Calculated properties

When rhombohedral TiPt4 (R-3m) is calculated with SevenNet-0 (machine-learned potential), the formation energy from the elements is -0.36 eV per atom. We ran RPA@r2SCAN on hexagonal NbMoB4 (P6/mmm) (1 + 1 superlattice) and found that its formation energy from the elements is -0.50 eV per atom. When hexagonal KInO2 (P6_3/mmc) is calculated with DFT-LDA, the formation energy from the elements is -1.90 eV per atom. When rhombohedral WPd2Au (R-3m) is calculated with r2SCAN+D3(BJ)-ATM (remark: doubtful: it includes the strain energy of another functional's geometry), the formation energy from the elements is 0.00 eV per atom.